crystal & symmetry & case & method & remark & atomic volume [A^3/atom] \\
\hline
Ga1 In1 Na2 Te4 & Amm2, no. 38 & - & r2SCAN & - & 36.1 \\
Br1 Cl7 Ga2 O2 Ta2 & P1, no. 1 & - & r2SCAN+rVV10 & - & 23.2 \\
Ni4 Ta3 & I4/mmm, no. 139 & - & SevenNet-l3i5 (machine-learned potential) & - & 13.9 \\
CoAu3 & Pm-3m & - & PET-OMat-S (machine-learned potential) & not the ground state & 16.5 \\
Al1 As1 In1 Sb1 & P3m1, no. 156 & - & PBEsol & - & 28.7 \\
Sc3SnO2 & P63/mmc & - & r2SCAN & - & 14.7 \\
Ca1 N6 & Fddd, no. 70 & ε$_{biax}$ = -2.4% in the (100) plane & HSE06 & - & 13.1 \\
Fe2 Ta1 & Fd$\bar{3}$m, no. 227 & - & optB88-vdW & - & 13.0 \\
Co5 Ga6 Mn1 & Cmmm, no. 65 & - & PBEsol & - & 11.6 \\
MnGeN$_2$ (manganese germanium nitride) & R$\bar{3}$m, no. 166 & - & r2SCAN & not the ground state & 10.7 \\
Ni1 V1 & Pmma, no. 51 & - & MEAM (force field) & - & 12.4 \\
Hf2 N7 Ti3 W2 & R3m, no. 160 & - & r2SCAN & - & 10.3 \\